crystal & symmetry & case & expt. & method & remark & result \\
\hline
hcp Ni & P63/mmc & - & a = 2.5, c = 4.09 Å (hexagonal, condensed from nickel vapour); Ni (Fm-3m): density 8.9 g/cm³ (fibre) & PBE & - & unit-cell edge length a 2.482 angstrom; unit cell dimension c 4.087 angstrom; crystallographic density D$_{x}$ 8.939 g/cm³; mean nearest-neighbour (NN) spacing 2.482 angstrom; separation of the closest pair of atoms 2.482 angstrom \\
GeMo & P6/mmm, hexagonal & - & - & LDA & - & near-Fermi-level density of states (DOS, window half-width ≈ 0.2 eV) 0.611 states/eV per atom \\
S$_{3}$SeTeZn$_{5}$ & Imm2, orthorhombic & (100) facet, 4.0 Å film & - & PBE & - & mean nearest-neighbour (NN) spacing 2.319 angstrom; film thickness t from the outermost nuclear positions 5.631 angstrom; separation of the closest pair of atoms 2.258 angstrom \\
TaW$_{2}$ & Fmmm, orthorhombic & - & - & optB86b-vdW & doubtful: it includes the strain energy of another functional's geometry & enthalpy of formation -0.06 eV per atom \\
N$_{6}$NbTi$_{5}$ & C2/m, monoclinic & (100) facet, 4.5 Å film & - & PET-MAD-S 1.6 (machine-learned potential) & - & specific surface energy 3.11 J/m^2 \\
tellurium-I & - & (10$\bar{1}$1) facet, 11.6 Å film & - & PBEsol & - & film thickness t from the outermost nuclear positions 12.12 angstrom \\
SSeTi & - & 2D form & - & HSE06 & - & CBM depth below vacuum 5.46 eV \\
S$_{4}$SnTi & Imma, orthorhombic & - & - & PBE & - & calculated E$_{gap}$ 0.00 eV \\
rock-salt lithium hydride & - & - & formation enthalpy -90.5 kJ/mol (rock-salt, 298 K) & SevenNet-0 (machine-learned potential) & - & enthalpy of formation -0.41 eV per atom \\
Cl$_{4}$N$_{4}$SnTiZr$_{2}$ & Fmm2, orthorhombic & 2D form, 2 layers & - & PBE+D3(BJ) & - & CBM depth below vacuum 5.27 eV \\
BiPd & P6$_{3}$/mmc, hexagonal & (10$\bar{1}$0) facet, 3.7 Å film & - & PBE & doubtful: it includes the strain energy of another functional's geometry & specific surface energy 0.55 J/m^2 \\
hexagonal La2O3 & P-3m1 & (0001) surface, 18.1 Å film & bulk La2O3 (hexagonal, P-3m1): band gap 5.8 eV & PBE+D3 & - & calculated E$_{gap}$ 3.98 eV \\
ordered MoS$_{0.5}$Se$_{1.5}$ & Pmn2$_{1}$, orthorhombic & 2D form, 1 layer & - & PET-MAD-S 1.6+D3(BJ) (machine-learned potential) & - & enthalpy of formation -0.75 eV per atom \\
rutile vanadium(IV) oxide & P4$_{2}$/mnm, tetragonal & (001) facet, 4.2 Å film & VO2 (P21/c): work function 4.81 eV & PBEsol & - & work function 4.78 eV \\
ordered CdS0.25Se0.25Te0.5 & Cm & - & - & PBEsol & - & atomic volume 30.2 Å^3/atom \\
AlCu & P-6m2 & (11-20) surface, 8.3 Å film & - & PBEsol & - & work function 4.15 eV \\
Co$_{3}$NiO$_{6}$Pd$_{2}$ & C2/m, monoclinic & - & - & PET-OMat-S (machine-learned potential) & - & lowest q = 0 optical phonon frequency ν$_{opt}$ (minus sign if imaginary) 105.2 cm^-1 \\
orthorhombic platinum monosilicide & Pnma, orthorhombic & (010) facet, 3.6 Å film & PtSi (Pnma): work function 5.4 eV (approximate mid-value of reported values) & PBE & - & work function 5.05 eV \\
HfNbS$_{6}$Sn & P3m1, trigonal & Zr-on-Hf substitution, 1 in 4 & - & r2SCAN+rVV10+SOC & - & near-Fermi-level density of states (DOS, window half-width ≈ 0.4 eV) 0.243 states/eV per atom \\
C$_{4}$CaMgO$_{12}$Sr$_{2}$ & Pm, monoclinic & - & - & PBE & doubtful & harmonic average of the effective mass of holes over crystal directions 2.880 m0 \\
stannic fluoride & I4/mmm, tetragonal & O-on-F substitution (1-fold site), under +0.8% of biaxial strain in the (001) plane, 25% O & - & LDA & doubtful: differences from other cells or methods may come from unequal k-meshes, smearings or other settings & maximum spin magnetic moment on a single atom 0.885 Bohr magnetons \\
In2Ga2AlP5 & Imm2 & (010) surface, 4.0 Å film & - & optB88-vdW & - & calculated E$_{gap}$ 1.70 eV \\
SiGe & C2/m & neutral Ge vacancy (site 2 of 3), 36-atom cell & - & optB88-vdW & - & calculated ε(lowest unoccupied) − ε(highest occupied) 0.000 eV \\
rock-salt tantalum(IV) carbide & - & (001) facet, 9.0 Å film & TaC (phase not stated): mean surface energy 1.29 J/m² (1373 K) & PBE & - & specific surface energy 1.53 J/m^2 \\